{"formula": "ZnIn2S4", "sg": "P21/m", "xc": "DFT-r2SCAN", "theoretical Kane energy of the transition across the least direct gap [eV]": 2.40, "theoretical height of the onset of absorption above the band gap [eV]": 0.20}
{"formula": "Ruddlesden-Popper Ba2ZrS4", "xc": "r2SCAN+rVV10", "theoretical Kane energy of the transition across the least direct gap [eV]": 0.00}
{"formula": "tetragonal Li2Zn3SiAs4", "sg": "I-42m, #121", "xc": "DFT-r2SCAN", "theoretical Kane energy of the transition across the least direct gap [eV]": 7.15, "theoretical height of the onset of absorption above the band gap [eV]": 0.11}
{"formula": "tetragonal LiRaP", "sg": "P4/nmm, #129", "xc": "r2SCAN+rVV10", "theoretical Kane energy of the transition across the least direct gap [eV]": 1.46}
{"formula": "hexagonal KReP2", "sg": "P6_3/mmc, #194", "xc": "r2SCAN+rVV10", "theoretical Kane energy of the transition across the least direct gap [eV]": 2.11}
{"formula": "tetragonal Ba2SrSn2O7", "sg": "I4/mmm, #139", "xc": "DFT-r2SCAN", "theoretical Kane energy of the transition across the least direct gap [eV]": 0.00}
{"formula": "orthorhombic InHSe2", "sg": "Cmc2_1, #36", "xc": "DFT-r2SCAN", "theoretical Kane energy of the transition across the least direct gap [eV]": 0.00, "theoretical height of the onset of absorption above the band gap [eV]": 0.67}
{"formula": "monoclinic Rb4Hg3Sn3F18", "sg": "C2/m, #12", "xc": "r2SCAN+rVV10", "theoretical Kane energy of the transition across the least direct gap [eV]": 2.72}
{"formula": "molybdenite (MoS2)", "sg": "P6_3/mmc, #194", "xc": "DFT-r2SCAN", "theoretical Kane energy of the transition across the least direct gap [eV]": 2.80}
{"formula": "trigonal SbTeCl", "sg": "P3m1, #156", "xc": "r2SCAN+rVV10", "theoretical Kane energy of the transition across the least direct gap [eV]": 0.72}
{"formula": "B3 AlP", "xc": "DFT-r2SCAN", "theoretical Kane energy of the transition across the least direct gap [eV]": 16.56}
{"formula": "RbVNF3", "sg": "P4mm", "xc": "DFT-r2SCAN", "theoretical Kane energy of the transition across the least direct gap [eV]": 0.00}
{"formula": "monoclinic RbAuBr2Cl", "sg": "C2/m, #12", "xc": "r2SCAN+rVV10", "theoretical Kane energy of the transition across the least direct gap [eV]": 3.20}
{"formula": "orthorhombic BaPdS2", "sg": "Cmcm, #63", "xc": "r2SCAN+rVV10", "theoretical Kane energy of the transition across the least direct gap [eV]": 0.00, "theoretical height of the onset of absorption above the band gap [eV]": 0.77}
{"formula": "monoclinic Sn2O3", "sg": "P2_1/c, #14", "xc": "DFT-r2SCAN", "theoretical Kane energy of the transition across the least direct gap [eV]": 0.00}
{"formula": "Na5As2H", "sg": "P4mm", "xc": "DFT-r2SCAN", "theoretical Kane energy of the transition across the least direct gap [eV]": 3.48, "theoretical height of the onset of absorption above the band gap [eV]": 0.06}
{"formula": "orthorhombic Ta2Ni3S8", "sg": "Pbam, #55", "xc": "DFT-r2SCAN", "theoretical Kane energy of the transition across the least direct gap [eV]": 0.85}
{"formula": "monoclinic MgAsS3", "sg": "C2/m, #12", "xc": "DFT-r2SCAN", "theoretical Kane energy of the transition across the least direct gap [eV]": 0.00}
{"formula": "orthorhombic Sr3NbSb3O", "sg": "Pnma, #62", "case": "gap: HSE06, wavelength: 589, thickness: 100", "xc": "DFT-r2SCAN", "theoretical Kane energy of the transition across the least direct gap [eV]": 0.36}
{"formula": "trigonal Rb3Sn2Br9", "sg": "P3m1, #156", "xc": "r2SCAN+rVV10", "theoretical Kane energy of the transition across the least direct gap [eV]": 1.34}
{"formula": "tetragonal LiBeP", "sg": "P4/nmm, #129", "xc": "r2SCAN+rVV10", "theoretical Kane energy of the transition across the least direct gap [eV]": 0.02}
{"formula": "cubic Cs2Sn2S5", "sg": "P-43m, #215", "xc": "r2SCAN+rVV10", "theoretical Kane energy of the transition across the least direct gap [eV]": 0.00}
{"formula": "hexagonal RaHgTeS", "sg": "P6_3mc, #186", "xc": "DFT-r2SCAN", "theoretical Kane energy of the transition across the least direct gap [eV]": 7.07, "theoretical height of the onset of absorption above the band gap [eV]": 0.14}
{"formula": "monoclinic Cs2S2O7", "sg": "C2, #5", "xc": "DFT-r2SCAN", "theoretical Kane energy of the transition across the least direct gap [eV]": 0.01}